First-principles data

Calculations on a Zn atom (bonded to 4 O; to 5 O without the defect; 2.10 Å from the defect) at an O vacancy (charge 0; the missing O was bonded to 1 In and 3 Zn; nearest metals In at 1.5 Å, Zn at 2.0 Å, Zn at 2.1 Å, Zn at 2.2 Å and Ga at 3.9 Å) in a-InGaZnO4 with r2SCAN (remark: not checked against measurements; a learned potential made the glass; with the core hole its sign may differ) yield a ΔEB(Zn 1s, initial state) with respect to the pristine-film Zn average of 0.69 eV and a Zn 1s BE shift (initial state only, same atom, defective minus pristine) of 0.72 eV. Calculations on a Zn atom (bonded to 3 O; to 4 O without the defect; 2.62 Å from the defect) at an O vacancy holding one H (charge -1; as H on metal; the missing O was bonded to 1 Ga and 2 Zn; nearest metals Ga at 1.8 Å, Zn at 2.0 Å, Zn at 2.6 Å, Zn at 3.2 Å and Zn at 3.7 Å) in amorphous oxide with a metal composition of In:Ga:Zn = 1:1:2 with r2SCAN (remark: not checked against measurements; a learned potential made the glass; it may ionize in a larger cell; metals trap two of the electrons, and in HSE06 such forms are almost never as stable as charge +1; includes a lasting rearrangement of the glass; without the cell's charged background, about 0.2 eV higher per unit of positive charge; with the core hole its sign may differ) yield a ΔEB(Zn 1s, initial state) with respect to the pristine-film Zn average of 0.68 eV and a Zn 1s BE shift (initial state only, same atom, defective minus pristine) of 1.22 eV. With r2SCAN, we obtain for a Zn atom (bonded to 3 O; 2.57 Å from the defect) at interstitial H (charge -1; as a hydroxyl; nearest metals Zn at 2.4 Å, Zn at 2.4 Å, Zn at 2.6 Å, Zn at 2.6 Å and Zn at 3.3 Å) in a-Ga-Zn-O (cation ratio Ga:Zn = 1:5) (remark: not checked against measurements; a learned potential made the glass; it may ionize in a larger cell; metals trap two of the electrons, and in HSE06 such forms are almost never as stable as charge +1; includes a lasting rearrangement of the glass; without the cell's charged background, about 0.2 eV higher per unit of positive charge; with the core hole its sign may differ) a ΔEB(Zn 1s, initial state) with respect to the pristine-film Zn average of 0.56 eV and a Zn 1s BE shift (initial state only, same atom, defective minus pristine) of 0.17 eV. With r2SCAN, we obtain for a Zn atom (bonded to 4 O; 3.98 Å from the defect) at interstitial H (charge -1; as H on metal; nearest metals Zn at 1.6 Å, Zn at 1.8 Å, Zn at 1.8 Å, Zn at 2.5 Å and Zn at 3.3 Å) in a-In-Zn-O (cation ratio In:Zn = 1:3) (remark: not checked against measurements; a learned potential made the glass; usually not the lowest form at this charge; without the cell's charged background, about 0.2 eV higher per unit of positive charge; with the core hole its sign may differ) a ΔEB(Zn 1s, initial state) with respect to the pristine-film Zn average of 0.13 eV and a Zn 1s BE shift (initial state only, same atom, defective minus pristine) of 0.03 eV. Calculations on a Zn atom (bonded to 5 O; 3.11 Å from the defect) at interstitial H (charge +1; as a hydroxyl; nearest metals Zn at 2.3 Å, Zn at 2.6 Å, In at 2.6 Å, In at 2.6 Å and Ga at 2.8 Å) in amorphous In-Ga-Zn oxide (In:Ga:Zn = 5:1:3) with r2SCAN (remark: not checked against measurements; a learned potential made the glass; without the cell's charged background, about 0.2 eV higher per unit of positive charge; with the core hole its sign may differ) yield a ΔEB(Zn 1s, initial state) with respect to the pristine-film Zn average of -0.15 eV and a Zn 1s BE shift (initial state only, same atom, defective minus pristine) of 0.04 eV. With r2SCAN, we obtain for a Zn atom (bonded to 4 O; 2.71 Å from the defect) at interstitial H (charge -1; as H on metal; nearest metals In at 1.8 Å, Ga at 2.6 Å, Zn at 2.7 Å, Zn at 2.7 Å and In at 2.7 Å) in amorphous oxide with a metal composition of In:Ga:Zn = 2:1:1 (remark: not checked against measurements; a learned potential made the glass; usually not the lowest form at this charge; includes a lasting rearrangement of the glass; without the cell's charged background, about 0.2 eV higher per unit of positive charge; with the core hole its sign may differ) a ΔEB(Zn 1s, initial state) with respect to the pristine-film Zn average of 0.03 eV and a Zn 1s BE shift (initial state only, same atom, defective minus pristine) of -0.04 eV. With r2SCAN, we obtain for a Zn atom (with a share of the trapped electrons; neighbours O at 1.91, 2.01 and 2.04 Å; nearest metal Ga at 2.50 Å; 3.28 Å from the defect) at interstitial H (charge -1; as a hydroxyl; nearest metals Zn at 2.5 Å, Zn at 2.5 Å, Zn at 2.5 Å, Zn at 2.6 Å and Zn at 3.1 Å) in amorphous In-Ga-Zn oxide (In:Ga:Zn = 1:1:4) (remark: not checked against measurements; a learned potential made the glass; metals trap two of the electrons, and in HSE06 such forms are almost never as stable as charge +1; without the cell's charged background, about 0.2 eV higher per unit of positive charge; with the core hole its sign may differ) a ΔEB(Zn 1s, initial state) with respect to the pristine-film Zn average of 0.58 eV and a Zn 1s BE shift (initial state only, same atom, defective minus pristine) of 0.67 eV. Calculations on a Zn atom (bonded to 4 O; 3.40 Å from the defect) at an O vacancy holding one H (charge +1; as H on metal; the missing O was bonded to 3 In and 1 Zn; nearest metals Zn at 1.8 Å, In at 2.2 Å, In at 2.4 Å, In at 2.6 Å and In at 3.2 Å) in amorphous In-Ga-Zn oxide (In:Ga:Zn = 2:1:2) with r2SCAN (remark: not checked against measurements; a learned potential made the glass; without the cell's charged background, about 0.2 eV higher per unit of positive charge; with the core hole its sign may differ) yield a ΔEB(Zn 1s, initial state) with respect to the pristine-film Zn average of -0.09 eV and a Zn 1s BE shift (initial state only, same atom, defective minus pristine) of -0.03 eV. Calculations on a Zn atom (with a share of the trapped electrons; neighbours O at 1.94 and 2.10 Å; nearest metal Zn at 2.59 Å; 2.65 Å from the defect) at interstitial H (charge -1; as a hydroxyl; nearest metals Zn at 2.5 Å, Zn at 2.6 Å, In at 2.7 Å, In at 2.9 Å and Zn at 2.9 Å) in amorphous In-Ga-Zn oxide (In:Ga:Zn = 2:1:3) with r2SCAN (remark: not checked against measurements; a learned potential made the glass; it may ionize in a larger cell; metals trap two of the electrons, and in HSE06 such forms are almost never as stable as charge +1; without the cell's charged background, about 0.2 eV higher per unit of positive charge; with the core hole its sign may differ) yield a ΔEB(Zn 1s, initial state) with respect to the pristine-film Zn average of 1.05 eV and a Zn 1s BE shift (initial state only, same atom, defective minus pristine) of -0.19 eV. With r2SCAN, we obtain for a Zn atom (bonded to 4 O; 3.21 Å from the defect) at an O vacancy (charge +2; the missing O was bonded to 2 In and 2 Zn; nearest metals In at 2.0 Å, In at 2.2 Å, Zn at 2.7 Å, Zn at 3.2 Å and Zn at 3.7 Å) in amorphous oxide with a metal composition of In:Ga:Zn = 1:3:2 (remark: not checked against measurements; a learned potential made the glass; without the cell's charged background, about 0.2 eV higher per unit of positive charge; with the core hole its sign may differ) a ΔEB(Zn 1s, initial state) with respect to the pristine-film Zn average of 0.38 eV and a Zn 1s BE shift (initial state only, same atom, defective minus pristine) of -0.05 eV. With r2SCAN, we obtain for a Zn atom (neighbours O at 1.92, 2.01, 2.05, 2.12 and 2.32 Å; nearest metal Zn at 3.03 Å; 2.64 Å from the defect) at interstitial H (charge +1; as a hydroxyl; nearest metals Zn at 2.3 Å, Zn at 2.6 Å, Zn at 2.7 Å, In at 2.8 Å and In at 2.8 Å) in amorphous oxide with a metal composition of In:Ga:Zn = 4:2:3 (remark: not checked against measurements; a learned potential made the glass; without the cell's charged background, about 0.2 eV higher per unit of positive charge; with the core hole its sign may differ) a ΔEB(Zn 1s, initial state) with respect to the pristine-film Zn average of -0.01 eV and a Zn 1s BE shift (initial state only, same atom, defective minus pristine) of 0.48 eV.